{"formula": "gaseous IrI⁺", "case": "quartet, cation of: iridium monoiodide", "xc": "ωB97M-V//ωB97X-D3(BJ)", "remark": "the doublet is spin-contaminated, so the true gap may differ much; the ion may have a lower form", "doublet–quartet electronic energy gap (ED − EQ) [eV]": 0.42}
{"formula": "single Pd adatom on free-standing pristine graphene under 6% biaxial tensile strain", "xc": "RPBE on r2SCAN+rVV10 geometries", "remark": "the same calculation in r2SCAN+rVV10 missed its lab check", "E_bind at the most favourable binding site, free-atom reference, positive when bound [eV]": 1.03, "energy at the top of the pass-through barrier, relative to the atom far from the sheet [eV]": 5.18}
{"formula": "cyclo[CH(SiCl)CHCHCHCH] adsorbed on Mo/Si-terminated tetragonal MoSi2(110)", "xc": "rev-vdW-DF2", "q_Bader(ads) [e]": -1.48, "work function change upon adsorption at one adsorbate per 1.25 nm² [eV]": -0.06, "highest harmonic vibrational frequency of the adsorbate [cm^-1]": 3076}
{"formula": "W at the (21-31) TB in hcp Ru", "case": "areal solute density 1/0.93 nm⁻²", "xc": "r2SCAN meta-GGA", "remark": "only its sign was checked against measurements; the host has moments that may be an artifact", "Rice-Wang strengthening energy per solute atom (positive = strengthening, negative = embrittling), solute left at its as-cleaved site [eV]": 0.52, "solute-induced change in work of separation, without solute migration to a more stable surface site [J m⁻²]": 0.09}
{"formula": "gas-phase reaction ReI2 → ReI + I", "xc": "PBE0-D3(BJ)", "remark": "a ground state's spin is unsure", "DH_298 (bond dissociation enthalpy) [kJ mol⁻¹]": 329.1, "ΔS(298 K, 1 bar) for the reaction [J/(mol K)]": 132}
{"formula": "Cu_Ni defect at the Σ9 (221)[1-10] symmetric tilt GB in CsCl-type NiAl", "case": "number of solute atoms per unit GB area = 1.35 nm⁻²", "xc": "LAK + Landauer transport", "remark": "the same calculation in r2SCAN missed its lab check on pure metals' clean boundaries; a lower structure may exist; may not be converged", "solute contribution to the specific grain boundary resistance [fΩ m²]": -0.040, "ASR (area-specific resistance) [fΩ m²]": 1.14, "mean electron reflectance [%]": 54.6, "ballistic Landauer conductance per unit area [×10¹⁵ S/m²]": 0.4803}
{"formula": "CH2CC* → CH2* + C2* on Si-terminated RhSi(011) (MnP type, lattice parameters b < a < c)", "xc": "rev-vdW-DF2", "r‡(C–C), breaking bond [Å]": 2.01, "abs(ν_imag) at the TS, rigid slab [cm^-1]": 313, "net Bader charge on the adsorbate in the activated complex [e]": -1.65, "ZPE(TS) − ZPE(reactant state) [eV]": -0.08}
{"formula": "amorphous SiO2 with an OH coverage of 4.1 nm⁻²", "case": "etch step (*O)SiF3 + HF(g) + H2O(g) → *OH + H2O(g) + SiF4(g) (HF breaking the last Si-O back bond, with H2O as the proton's relay; once the site has reacted with 2 HF), site with one Si atom initially bonded to three F (1.57, 1.57, 1.57 Å) and one O (1.59 Å), 1.45 nm² surface cell", "xc": "HSE06-D3(BJ)//r2SCAN+rVV10", "remark": "not checked against measurements; one patch of a glass that a learned potential made; one site of one small amorphous model; the surface is metastable, as it has a lower form", "joint adsorption energy of both molecules prior to reaction, with negative values for bound states [eV]": -1.45, "E_rxn, isolated reactants to isolated products [eV]": -0.02, "most favorable ΔEr among the sites examined, with reactants and products both at infinite separation [eV]": -0.02, "reaction energy from the separated reactants to the adsorbed products, before desorption [eV]": -0.97, "desorption energy of the two gaseous products together [eV]": 0.96}
{"formula": "doubly H-occupied O vacancy in amorphous indium gallium zinc oxide (In:Ga:Zn = 10:1:1)", "case": "mean value over the sites", "xc": "HSE06 (relaxed in HSE06) + transition-state theory with r2SCAN prefactors", "remark": "a learned potential made the glass; not checked against measurements; in r2SCAN it would probably ionise first at some sites; a larger cell would probably lower r2SCAN's barrier at most sites", "log10 of the lowest-barrier reaction rate (per second) from two H on metals to one H on metal and a hydroxyl at 100 °C in charge state 0": -5.2, "log10 of the lowest-barrier reaction rate (per second) from two H on metals to one H on metal and a hydroxyl at 250 °C in charge state 0": 0.1, "log10 of the lowest-barrier reaction rate (per second) from two H on metals to one H on metal and a hydroxyl at 400 °C in charge state 0": 3.1}
{"formula": "the second transition state in the aqueous cleavage of the Si-Cl bond of SiCl2(OH)-Cl by water", "case": "3 further explicit waters, in pure water, associative path; at this point: H transfer", "xc": "ωB97M-V/SMD//B3LYP-D4", "Wiberg bond index of the Si–Cl bond to the leaving group": 0.56, "partial charge on the central Si from IAO population analysis [e]": 1.49, "IAO atomic charge on the departing Cl atom [e]": -0.55}
{"formula": "the gas-phase dissociation Ir(C5Me5)(CO) → Ir(CO) + C5Me5", "xc": "r2SCAN-D4//ωB97X-D3(BJ)", "remark": "not checked against measurements; a ground state's spin is unsure", "0 K bond dissociation energy [eV]": 3.32}
{"formula": "fluorinated (-111) surface of monoclinic HfO2 with 18.3 fluorine atoms per square nanometer", "case": "one impact of a neutral 25 eV Ar atom, incident along the normal, aimed at a point 0.1 Å from the highest Hf atom, on a line that passes 0.54 Å from F 1.8 Å above the top and 0.10 Å from Hf at the top, slab at 0 K", "xc": "r2SCAN molecular dynamics", "remark": "one trajectory, not a mean", "final kinetic energy Ek of the atoms left behind after a 231 fs simulation [eV]": 8.21, "potential energy change at the end of the simulation (231 fs) [eV]": 8.63, "energy extracted by the damping forces emulating the rest of the solid over the whole 231 fs run [eV]": 4.92}
{"formula": "the gas-phase reaction PCl2(OEt) → PCl2 + OEt", "xc": "a collision-limit estimate on ωB97M-V//PBE0-D3(BJ)", "remark": "not checked against measurements", "log10(k∞,max/s⁻¹) at 200 °C": -20.5, "log10(k∞,max/s⁻¹) at 300 °C": -13.4, "log10(k∞,max/s⁻¹) at 400 °C": -8.5}
{"formula": "the gas-phase reaction SiMe3(NHiPr) → SiMe3(NH2) + propene", "xc": "ωB97M-V//PBE0-D3(BJ)", "remark": "not checked against measurements", "reaction enthalpy at 298 K [kJ mol⁻¹]": 66.5, "Gibbs free energy of reaction at 298 K and 1 bar [kJ mol⁻¹]": 14, "Gibbs free energy of reaction at 500 K and 1 bar [kJ mol⁻¹]": -24, "Gibbs free energy of reaction at 700 K and 1 bar [kJ mol⁻¹]": -62}
{"formula": "TiC (titanium carbide)", "sg": "Fm-3m", "case": "bound H–vacancy pair, with the vacancy on the Ti site,, H with 5 Ti in its coordination shell, host C pushed out of the lattice sites", "xc": "RPBE on rescaled r2SCAN geometries", "remark": "not checked against measurements; the lone vacancy reconstructs, with host C displaced off the lattice sites", "ZPE-uncorrected E_bind(H_i–vacancy) with attraction taken as positive [eV]": 1.63, "vacancy trap binding energy for the hydrogen interstitial (attraction positive, r2SCAN ZPVE included) [eV]": 1.77}
{"formula": "the gas-phase reaction SiH3Et → SiH3 + Et", "xc": "CCSD(T)//PBE0-D3(BJ)", "DH_298 (bond dissociation enthalpy) [kJ mol⁻¹]": 350.8}
{"formula": "hydroxylated monoclinic ZrO2(-111) surface (4.5 bridging OH/nm²)", "case": "C atom (in C6H17N2OZr; bonded to 2 H, N and C; one of 2 alike) of the adsorbed product of the step O-Zr(NEtMe)3* + H2O → O-Zr(NEtMe)2(OH)* + HNEtMe (earlier: Zr(NEtMe)4 binds at O-H and loses NEtMe as HNEtMe), surface concentration Γ = 0.75 nm⁻²", "xc": "r2SCAN+rVV10", "remark": "the product may have lower forms", "C–H bond length [Å]": 1.10, "C–N bond length [Å]": 1.45, "d(C–C) [Å]": 1.52, "vertical position with respect to the top non-H surface atom prior to adsorption [Å]": 4.2}
{"formula": "ordered Hf0.5Zr0.5O2", "sg": "Pc", "case": "Cr substitutional on Hf, ordered alloy, ground-state structure in each charge state", "xc": "DD-r2SCAN", "remark": "the supercell may bias an open shell's anisotropy; not checked against measurements", "lowest principal value of the force dipole tensor at defect charge q = 0 (positive when it dilates the crystal) [eV]": -8.5, "second-largest principal component of the elastic dipole tensor for charge state 0 (positive if the defect expands the lattice) [eV]": -6.7, "maximum eigenvalue of the elastic dipole tensor Pij for q = 0 (positive = expansive) [eV]": 2.4}
{"formula": "Mn-segregated Cu(111)/3C-SiC(-1-1-1) coincidence interface, C-terminated", "case": "1 solute per 0.72 nm², 13:9 surface unit cell match, twist angle 13.9°, SiC strain -1.4% and -1.4%", "xc": "RPBE", "remark": "the same calculation in r2SCAN missed its lab check; an idealized interface, with no sites tried inside the SiC; includes a transfer of charge that parted faces wouldn't have", "solute-induced change in the work of separation per solute atom in the Rice-Wang model, solute on the SiC side after fracture (negative = embrittling) [eV]": -0.54}
{"formula": "the reaction SiH* → H* + Si* on Si-terminated tetragonal WSi2(112)", "xc": "RPBE//rev-vdW-DF2", "remark": "not checked against measurements", "reaction energy for separately adsorbed reactants and products [eV]": -0.48}
{"formula": "bare TiN(100)", "case": "reaction MoO2Cl2 → MoO2Cl2* (between the inhibitors) at a full inhibitor layer of butyltrihydroxysilane (bound by Si(nBu)(OH)3 → SiC4H11O3* + ½ H2; 5.6 per nm²), less one molecule per cell,, 1.78 nm² cell", "xc": "rev-vdW-DF2//r2SCAN+rVV10", "remark": "not checked against measurements", "adsorbed-product state energy with respect to the isolated reactants [eV]": -1.03}
{"formula": "InGaZnO4 (IGZO)", "sg": "P2/m", "case": "N–Sn complex (N_O–Sn_Ga), Ga and Zn ordered in rows, charge +1, spin 1/2, on the O site with 2 Ga and 2 Zn at a mean 2.03 Å, about C1 symmetry, nucleus: O with 1 Zn at 1.99 Å and 3 In at 2.16 to 2.17 Å, 2.89 Å from the atom with the most spin", "xc": "r2SCAN on HSE06 geometries", "CQ(¹⁷O) [MHz]": 0.33, "spin density integrated over the atom's Voronoi cell [electrons]": 0.036}
{"formula": "aqueous cleavage of the Si-O bond of Si(CH3)-O at a corner of the cage Si4O6, whose other corners bear H (a cluster model of a low-k organosilicate) by HF with H3O⁺", "case": "extra explicit H2O: 3, etchant: 1 mol/L, preassociated, mechanism: associative", "xc": "LC-ωPBE-D3(BJ)/SMD//B3LYP-D4", "remark": "this method missed its lab check", "ΔG‡(25 °C, largest rise from reactants or any earlier minimum) [kJ mol⁻¹]": 76.4, "common logarithm of the transition-state theory (TST) rate per bond per second with 1 molar pre-associated etchant at 25 °C": -0.6}
{"formula": "aqueous [Y(HO2)2(H2O)5]⁺ ion", "case": "distorted tricapped trigonal prismatic, singlet, ligand bound by 2 O and 2 OH, protonated at coordinated O ×2; ligand, in any protonation state: peroxide", "xc": "ωB97M-V/SMD//B3LYP-D4 with no outer waters", "lowest Wiberg bond order from Y to the ligand's O": 0.39, "highest Wiberg bond order from Y to the ligand's O": 0.47, "lowest Wiberg bond order from Y to the ligand's OH": 0.25, "highest Wiberg bond order from Y to the ligand's OH": 0.27, "Y–Ow Wiberg bond index (min)": 0.21, "maximum Y–OH₂ Wiberg bond index": 0.30}
{"formula": "gas-phase reaction SeMe → Se + Me", "xc": "ωB97M-V//PBE0-D3(BJ)", "DH_298 (bond dissociation enthalpy) [kJ mol⁻¹]": 264.2, "Gibbs free energy of reaction at 298 K and 1 bar [kJ mol⁻¹]": 229, "Gibbs free energy of reaction at 500 K and 1 bar [kJ mol⁻¹]": 205, "Gibbs free energy of reaction at 700 K and 1 bar [kJ mol⁻¹]": 180}
{"formula": "amorphous indium zinc oxide with an atomic In:Zn ratio of 1:2", "case": "O atom (bonded to 1 In and 2 Zn; 3.12 Å from the defect) at interstitial H (charge +1; as a hydroxyl; nearest metals Zn at 2.4 Å, Zn at 2.6 Å, Zn at 2.6 Å, Zn at 2.6 Å and Zn at 2.7 Å)", "xc": "r2SCAN meta-GGA", "remark": "such values missed their lab check; a learned potential made the glass; the structure isn't a minimum in HSE06", "electric quadrupole coupling constant C_Q of the O-17 nucleus [MHz]": 4.36, "η (EFG)": 0.76}
{"formula": "the gas-phase ion-pair formation e⁻ + RuMeCl → RuCl⁺ + CH3⁻ + e⁻", "xc": "CCSD(T)//ωB97X-D3(BJ)", "remark": "not checked against measurements; a ground state's spin is unsure", "thermodynamic energy threshold E_thr at 0 K [eV]": 10.41}
{"formula": "Si (silicon)", "case": "Ge–Zn complex (Ge_Si–Zn_Si), charge +1, spin 3/2, about C3v symmetry, nucleus: Si with 3 Si at 2.34 Å and 1 Zn at 2.44 Å, 2.44 Å from the atom with the most spin, mean of 3 alike", "xc": "DD-PBE0 on HSE06 geometries", "remark": "the ground state is unsure; probably depends on the cell's size; sensitive to the k-mesh", "spin density integrated over the atom's Voronoi cell [electrons]": 0.202}
{"formula": "non-crystalline In–Ga–Zn oxide with [In]:[Ga]:[Zn] = 1:2:1", "case": "In atom (neighbours O at 2.09, 2.10, 2.13 and 2.22 Å; H at 2.23 Å; nearest metal Ga at 2.76 Å; 1.84 Å from the defect) at an O vacancy holding one H (charge 0; as H on metal; the missing O was bonded to 1 In, 2 Ga and 1 Zn; nearest metals Ga at 1.7 Å, In at 1.8 Å, Ga at 2.1 Å, Zn at 2.6 Å and Zn at 3.6 Å)", "xc": "LAK on r2SCAN geometries", "remark": "a learned potential made the glass; this form is never the stable one in HSE06", "local s spin magnetization inside the PAW sphere [electrons]": 0.046, "spin-up minus spin-down p occupancy of the atom's PAW sphere [electrons]": 0.061, "d component of the site-projected spin magnetisation (PAW sphere) [electrons]": 0.013}
{"formula": "single Cu adatom at a close-packed step on the Rh(100) surface", "xc": "RPBE", "adatom energy at the step bottom relative to the terrace [eV]": -0.268}
{"formula": "Si on Ti sites of the (101) twin boundary in the C54 polymorph of TiSi2", "case": "2.49 solute atoms per nm², with a the shortest axis and c the longest", "xc": "LAK + Landauer transport", "remark": "the same calculation in r2SCAN missed its lab check on pure metals' clean boundaries; may not be converged", "solute contribution to the specific grain boundary resistance [fΩ m²]": 0.359, "ASR (area-specific resistance) [fΩ m²]": 1.32, "mean electron reflectance [%]": 46.1, "ballistic Landauer conductance per unit area [×10¹⁵ S/m²]": 0.3486}
{"formula": "SiBCN (amorphous, 8 at% H, model formula Si28B24N54C8H10)", "case": "reaction Si-N + H2 → Si-H + H-N of one molecule with one Si-N bond, at one 1.77 Å bond picked as typical, with the attacked Si bonded to 4 N, and the leaving N to 1 B and 2 Si at angles of 110° and 130° to the bond, before the molecule comes", "xc": "r2SCAN+rVV10", "remark": "the glass is a bond-switching model", "partial charge of the attacked silicon from Bader analysis [e]": 3.07, "Bader charge on the leaving N atom [e]": -2.30}